We ran HSE06 on K4HF3 (space group Pm-3m) and found that its density is 2.224 g/cm³, its mean distance to the nearest neighbour is 2.715 Å, its lattice constant a is 5.430 Å and its mean distance from the K site to its 6 nearest neighbours is 2.715 Å. We ran PET-OMat-S (machine-learned potential) on KB3S5 (space group P1) and found that its bulk modulus is 21 GPa. We ran r²SCAN+D3(BJ) on SnPt4S3Se7 (space group P3m1) and found that its formation energy is -0.44 eV/atom. We ran r²SCAN on Pd7V (space group I4/mmm) (ε_biax = +3% in the (110) plane) and found that its calculated band gap is 0.00 eV. We ran r²SCAN on Ti3SbO2 (space group P-3m1) and found that its lattice constant a is 3.082 Å, its lattice constant c is 9.371 Å, its density is 6.404 g/cm³, its mean distance to the nearest neighbour is 2.264 Å, its shortest distance from O to its first shell of neighbours is 2.115 Å and its longest distance from O to its first shell of neighbours is 2.159 Å. When Rh6Ru2Cr (space group C2/m) (+2.4% (001) biaxial strain, out-of-plane dimension fixed) is calculated with PBEsol, the density of states within about 0.2 eV of the Fermi level is 1.183 states/eV per atom, the energy relative to the unstrained cell is 31.66 meV/atom and the mean in-plane stress, positive in tension is 14.80 GPa. We ran HSE06 on Sn3U (space group P4/mmm) (ε_biax = +4.5% in the (110) plane) (remark: doubtful: the result may have an error that comes from the set-up or the analysis) and found that its largest spin moment on one atom is 2.565 μB. We ran SevenNet-0 (machine-learned potential) on Cd3Hg2S4Te (space group R3m) (ε_biax = +1.5% in the (10-10) plane) and found that its volume is 28.6 Å³/atom. When neptunium disilicide (NpSi2) (space group C2/c) is calculated with PBEsol (remark: doubtful: the result may have an error that comes from the set-up or the analysis), the largest spin moment on one atom is 3.306 μB. When RuCo2Ir12 (space group I4/m) is calculated with MS0, the density of states within about 0.4 eV of the Fermi level is 0.856 states/eV per atom, the spin polarisation near the Fermi level is 5.17 % and the largest spin moment on one atom is 1.938 μB. When SbO2IF8 (space group P21/c) (at 8 GPa) is calculated with PBEsol+D3(BJ), the calculated band gap is 2.57 eV. We ran PET-MAD-S 1.6+D3(BJ) (machine-learned potential) on zinc tungstate (ZnWO4) (space group P2/c) (ε_biax = +2% in the (010) plane) and found that its energy relative to the unstrained cell is 6.756 meV/atom and its mean in-plane stress, positive in tension is 4.894 GPa. When NbSrPS2 (space group P4/mmm) is calculated with WC (remark: doubtful: it includes the strain energy of another functional's geometry), the formation energy is -1.06 eV/atom. When AuAgRb2Cl5F (space group Fmm2) is calculated with BEEF-vdW, the mean electron effective mass is 0.77 m_e. We ran MS2 on diyttrium carbide electride (strained +3.38% in shear between [11-20] and [0001]) and found that its density of states within about 0.2 eV of the Fermi level is 0.781 states/eV per atom and its mean Fermi velocity is 2.032 10⁵ m/s. We ran PBE0 on AgBiSiSe4 (space group I-4) (on the lattice of AgInSiSe4) and found that its calculated band gap is 1.66 eV.